Within r2SCAN+rVV10, the short-circuited CoSi₂/o-Hf₀.₅Zr₀.₅O₂/CoSi₂ heterostructure (polar Pca2_1 phase, Si-terminated electrodes, all layers (001)-oriented) (8 cation planes thick, ordered alloy, fluorite-type CoSi2 strained to fit the film, abrupt single-domain model, polarization counted from cubic fluorite, with 1/2 O removed and 1/2 N added for each outermost cation at its top interface, polarized away from the top interface) (remark: not checked against measurements; the electrode is strained by up to 5.1%; includes any change in the interface's reconstruction) is found to have an energy change from the stoichiometric interface (relative to O2 and N2 at 0 K, uncorrected) of 3.09 eV per O replaced.

a short-circuited Ir(111)/Hf₀.₅Zr₀.₅O₂(111)/Ir(111) capacitor with the film in the ferroelectric Pca2_1 phase (6 cation planes thick, ordered alloy, fcc Ir strained to fit the film, abrupt single-domain model, polarization counted from cubic fluorite, with 1/2 O removed and 1/2 N added for each outermost cation at its top interface, polarized toward the top interface) was studied in PBEsol with a finer k-mesh on r2SCAN+rVV10 geometries (remark: not checked against measurements; includes any change in the interface's reconstruction), where its energy change from the stoichiometric interface (relative to O2 and N2 at 0 K, uncorrected) equals 2.45 eV per O replaced.

the TaN/o-Hf₀.₅Zr₀.₅O₂/TaN stack in short circuit ((001)-oriented Pca2_1 film, Ta-terminated (111) electrodes) (8 cation planes thick, ordered alloy, rock-salt TaN strained to fit the film, abrupt single-domain model, polarization counted from cubic fluorite, with 1/2 O removed and 1/2 N added for each outermost cation at its top interface, polarized away from the top interface) was studied in spin-polarized r2SCAN+rVV10 on geometries relaxed without spin (remark: not checked against measurements; an electrode reconstructed; an electrode reconstructed in the reference capacitor; includes any change in the interface's reconstruction), where its energy change from the stoichiometric interface (relative to O2 and N2 at 0 K, uncorrected) equals 0.95 eV per O replaced.